Computed values

## LiTiOF3 (space group Pna21)
DFT (r2SCAN) results
density: 3.32 g/cm³
energy above competing phases: 15 meV/atom
cohesive energy: 5.40 eV/atom